Simulation summary

elementary step Al(CH₃CH(CH₂)CH₃)3Br(ads) → Al(CH₃CH(CH₂)CH₃)2Br(ads) + CH₃CH(CH₂)CH₃(ads) on ZrAl₃(110) (D0₂₃ structure, Al termination)
functional: harmonic transition-state theory on rev-vdW-DF2
remark: this method missed its lab check on barriers; only an estimate, as no saddle converged
log₁₀ of the forward rate constant kf (s⁻¹) at 200 °C: 9.5
log₁₀ of the forward rate constant kf (s⁻¹) at 300 °C: 10.1
log₁₀ of the forward rate constant kf (s⁻¹) at 400 °C: 10.5
log10 of the reverse rate constant in s⁻¹ at 300 °C, per site at unit coverages: 4.5

the reaction Rh(EtCp)(cod)* → Rh(cyclo[C(CHCH3)CHCHCHCH])(cod)* + H* on Rh(111) precovered with 5.7 CO per nm², 1.57 nm² cell, cod: 1,5-cyclooctadiene
functional: harmonic transition-state theory on r²SCAN+rVV10//rev-vdW-DF2
remark: the same calculation in rev-vdW-DF2 missed its lab check on clean surfaces' barriers; the slab's lower magnetic state isn't used; may be too fast, as any rise to the separated fragments isn't counted
log₁₀ of the forward rate constant kf (s⁻¹) at 200 °C: 10.7
log₁₀ of the forward rate constant kf (s⁻¹) at 300 °C: 11.1
log₁₀ of the forward rate constant kf (s⁻¹) at 400 °C: 11.4

reaction Ru(Me-amd)2(CO)2* → Ru(CH3NC(CH3)NCH2)(Me-amd)(CO)2* + H* on Al-terminated RuAl(100) precovered with 2.5 CH3 per nm², 1.61 nm² cell, Me-amd: N,N'-dimethylacetamidinate
functional: harmonic transition-state theory on RPBE//rev-vdW-DF2
remark: the barrier may be far too high, as the path may not begin at the reactant's lowest pose; may be too fast, as any rise to the separated fragments isn't counted
log₁₀ of the forward rate constant kf (s⁻¹) at 200 °C: -2.5
log₁₀ of the forward rate constant kf (s⁻¹) at 300 °C: 0.4
log₁₀ of the forward rate constant kf (s⁻¹) at 400 °C: 2.4

surface reaction CH₃OH(ads) → CH₃(ads) + OH(ads) on N(CH₃)₂-covered Mo(321) (3.6 N(CH₃)₂ per nm²), periodic surface cell of 1.11 square nanometres
functional: harmonic transition-state theory on rev-vdW-DF2
remark: this method missed its lab check on clean surfaces' barriers
log₁₀ of the forward rate constant kf (s⁻¹) at 200 °C: 6.2
log₁₀ of the forward rate constant kf (s⁻¹) at 300 °C: 7.4
log₁₀ of the forward rate constant kf (s⁻¹) at 400 °C: 8.3
log10 of the reverse rate constant in s⁻¹ at 300 °C, per site at unit coverages: -12.5
log₁₀ of the reaction probability per gas-surface collision at 300 °C, without blocking by the layer: -6.7

the reaction HfHCp(NH)Cl* → HfHCpCl* + NH* on Hf/N-terminated HfN(100)
functional: harmonic transition-state theory on rev-vdW-DF2
remark: this method missed its lab check on barriers
log₁₀ of the forward rate constant kf (s⁻¹) at 200 °C: -4.8
log₁₀ of the forward rate constant kf (s⁻¹) at 300 °C: -1.7
log₁₀ of the forward rate constant kf (s⁻¹) at 400 °C: 0.4
log10 of the reverse rate constant in s⁻¹ at 300 °C, per site at unit coverages: 10.2

decomposition of adsorbed Ti(cyclo[CCHCHCHCHCH]) to an adsorbed titanium atom and adsorbed cyclo[CCHCHCHCHCH] on the Ti₅Si₃(0001) surface terminated by both silicon and titanium
functional: harmonic transition-state theory on r²SCAN+rVV10//rev-vdW-DF2
remark: the same calculation in rev-vdW-DF2 missed its lab check on barriers; run without spin, with rev-vdW-DF2's change with spin added; the program warned about an electronic state; no saddle, and the path may rise further
log₁₀ of the forward rate constant kf (s⁻¹) at 200 °C: 2.1
log₁₀ of the forward rate constant kf (s⁻¹) at 300 °C: 4.1
log₁₀ of the forward rate constant kf (s⁻¹) at 400 °C: 5.5
log10 of the reverse rate constant in s⁻¹ at 300 °C, per site at unit coverages: 7.7

the reaction IrCp(CO)2* + O* → IrCp(CO)* + CO2* on Ir(100)
functional: harmonic transition-state theory on rev-vdW-DF2
remark: this method missed its lab check on barriers; an adsorbate's ring lies on the surface, and has nearly left its metal; the saddle is only one stage's, and another may be higher; DFT didn't follow the whole path
log10 of the forward rate constant in s⁻¹ at 200 °C, per site at unit coverages: -7.1
log10 of the forward rate constant in s⁻¹ at 300 °C, per site at unit coverages: -3.6
log10 of the forward rate constant in s⁻¹ at 400 °C, per site at unit coverages: -1.1
log10 of the reverse rate constant in s⁻¹ at 300 °C, per site at unit coverages: 1.3

elementary step NbI₅* → NbI₄* + I* on NbSi₂(10-12) (Si termination) with N(CH₃)₂ pre-adsorbed at 3.3 per nm², periodic surface cell of 1.53 square nanometres
functional: harmonic transition-state theory on r²SCAN+rVV10//rev-vdW-DF2
remark: the same calculation in rev-vdW-DF2 missed its lab check on clean surfaces' barriers; the barrier may be too high, as the path starts above the reactants' lowest state; the saddle has no imaginary mode on a rigid slab; the surface itself rearranges; the layer rearranges into a higher form than its reference, and a lower one may exist; the search may have missed a lower arrangement of the layer; may be too fast, as any rise to the separated fragments isn't counted
log₁₀ of the forward rate constant kf (s⁻¹) at 200 °C: 3.5
log₁₀ of the forward rate constant kf (s⁻¹) at 300 °C: 5.0
log₁₀ of the forward rate constant kf (s⁻¹) at 400 °C: 6.1
log₁₀ of the reaction probability per gas-surface collision at 300 °C, without blocking by the layer: 0.0